First-principles data

## intermetallic FeCo3 (space group Pmm2), -2% biaxial strain in the (010) plane
DFT-PBE results
total magnetic moment per atom: 1.84 Bohr magnetons per atom

## KTiZr2O6 (potassium titanium zirconium oxide) (space group Amm2)
DFT-PBEsol results
total magnetic moment per atom: 0.10 Bohr magnetons per atom

## high-temperature hexagonal cesium copper trichloride, at 3 GPa
DFT (LDA) results
remark: doubtful: the smearing may have much effect on the result
total magnetic moment per atom: 0.16 Bohr magnetons per atom

## intermetallic MoCo (space group R-3m)
DFT-r2SCAN results
remark: not the ground state
total magnetic moment per atom: 0.83 Bohr magnetons per atom

## La2Mn2N3Cl3 (space group P-6m2), on the lattice of In2Mn2N3Cl3
DFT-PBE results
total magnetic moment per atom: 0.69 Bohr magnetons per atom

## ZrCo2H4 (zirconium cobalt hydride) (space group I41/a), on the lattice of ZrV2H4
DFT-PBE results
total magnetic moment per atom: 0.37 Bohr magnetons per atom

## HfV5CN5 (space group P3m1), on the lattice of HfMo5CN5
DFT-PBE results
total magnetic moment per atom: 0.02 Bohr magnetons per atom

## intermetallic Fe2Ni3Ag3 (space group P4mm)
LAK results
total magnetic moment per atom: 1.09 Bohr magnetons per atom

## FeNiB (space group Fmmm), +1.5% uniaxial strain along [001]
DFT-PBE results
total magnetic moment per atom: 0.62 Bohr magnetons per atom

## Ni2In-type Mn2Sn (space group P63/mmc)
DFT-PBEsol results
total magnetic moment per atom: 1.95 Bohr magnetons per atom
experiment: saturation moment per atom = 0.9 μB

## intermetallic Be15Zr6Fe8 (space group Fm-3m)
DFT-PBE results
total magnetic moment per atom: 0.47 Bohr magnetons per atom

## GdOBr (space group P4/nmm)
PBE+D3(BJ) results
total magnetic moment per atom: 2.33 Bohr magnetons per atom

## VNiSi (vanadium nickel silicide) (space group F-43m)
DFT (LDA) results
total magnetic moment per atom: 0.27 Bohr magnetons per atom

## intermetallic CoAgCu (space group P3m1)
DFT-PBEsol results
remark: not the ground state
total magnetic moment per atom: 0.51 Bohr magnetons per atom

## EuCd2PSb (space group P3m1)
DFT-r2SCAN results
total magnetic moment per atom: 1.39 Bohr magnetons per atom

## Cd3MnTe4 (cadmium manganese telluride) (space group Pmm2)
DFT-PBE results
total magnetic moment per atom: 0.00 Bohr magnetons per atom

## VW2NbS8 (space group Pmm2), -1.5% biaxial strain in the (010) plane
PBE+D3(BJ) results
total magnetic moment per atom: 0.00 Bohr magnetons per atom

## neodymium oxysulfide (space group P-3m1)
DFT-PBE results
total magnetic moment per atom: 1.20 Bohr magnetons per atom

## CdNiV2O6 (space group P1)
DFT-r2SCAN results
total magnetic moment per atom: 0.40 Bohr magnetons per atom

## ordered VSe0.25Te1.75 (space group P3m1)
rev-vdW-DF2 results
total magnetic moment per atom: 0.29 Bohr magnetons per atom

## FeAlF5 (space group Immm), +2.25% uniaxial strain along [010], other dimensions held
vdW-DF2 results
total magnetic moment per atom: 0.57 Bohr magnetons per atom

## Sb2RuAlO6 (space group C2/m), at 12 GPa
DFT-PBE results
total magnetic moment per atom: 0.06 Bohr magnetons per atom

## chromium niobate (space group Cmmm), spins alternating (001) planes
DFT-r2SCAN results
total magnetic moment per atom: 0.00 Bohr magnetons per atom

## Ba3EuSi8 (space group Cmmm)
DFT-PBEsol results
total magnetic moment per atom: 0.57 Bohr magnetons per atom

## CuNi3 (space group Pm-3m)
DFT (LDA) results
remark: doubtful
total magnetic moment per atom: 0.34 Bohr magnetons per atom

## Sr2VAlO5 (strontium vanadium aluminum oxide) (space group Ima2)
DFT-r2SCAN results
total magnetic moment per atom: 0.00 Bohr magnetons per atom

## LiFeS2 (lithium iron sulfide) (space group P-3m1), +5.4% shear strain between [0001] and [1-100]
DFT-PBEsol results
total magnetic moment per atom: 0.24 Bohr magnetons per atom

## CaCoCO2 (space group P4/mmm)
DFT-PBE results
total magnetic moment per atom: 0.05 Bohr magnetons per atom

## FeCoNi2B2 (iron cobalt nickel boride) (space group Fmm2), +2.25% shear strain between [100] and [010]
DFT-PBEsol results
total magnetic moment per atom: 0.50 Bohr magnetons per atom

## RuNiBr6 (ruthenium nickel bromide), free-standing 2D crystal
DFT-PBEsol results
remark: doubtful
total magnetic moment per atom: 0.00 Bohr magnetons per atom

## Gd2Ru3Sn9 (space group Cmcm)
PBE+U results
total magnetic moment per atom: 1.09 Bohr magnetons per atom

## copper cobalt tin sulfide (space group Fmm2), +3% uniaxial strain along [010], other dimensions held
DFT-PBEsol results
total magnetic moment per atom: 0.00 Bohr magnetons per atom